Calculated properties

We ran PBEsol on HSE06 geometries on the (v(Al)–v(N)) defect complex in aluminum nitride (charge +1, spin 1/2, about C1 symmetry, nucleus: Al with 4 N at 1.87 to 1.89 Å, 1.88 Å from the atom with the most spin) and found that its quadrupole coupling constant CQ(²⁷Al) is 3.02 MHz and its N↑ − N↓ in the atom's Voronoi cell is 0.006 electrons.

We ran ωB97M-V/SMD//B3LYP-D4 with 12 explicit outer waters on the aqueous equilibrium [Si(C2H3O2)(OH)4]⁻ ⇌ [SiO2(C2H3O2)(OH)]²⁻ + H2O + H⁺ (ligand, in any protonation state: acetate) (remark: this method missed its lab check; the method's mean absolute error on like measurements is 1.6 log units) and found that its −log₁₀ Ka (T = 25 °C) is 10.8 and its standard molar Gibbs energy of reaction at 25 °C is 61.9 kJ/mol.

We ran ωB97M-V//ωB97X-D3(BJ) on the gas-phase dissociative ionization e⁻ + GaMe(NMe3) → Ga(NMe3) + CH3⁺ + 2 e⁻ (remark: not checked against measurements) and found that its reaction threshold energy from thermochemistry at 0 K is 12.42 eV.

We ran r2SCAN+rVV10 on the band of the symmetric In-C stretch of CH3 bonded to In (one mode per cell) at the reacting site after the step O-H* + InMe3 → O-InMe2* + CH4 on Q³ α-cristobalite SiO2(101) surface (4.9 SiOH nm⁻²) (cell covering 1.6 square nanometres) (remark: the product may have lower forms) and found that its average length of the stretching bonds is 2.139 Å and its Cartesian interatomic force constant along the bond is 10.4 eV/Å².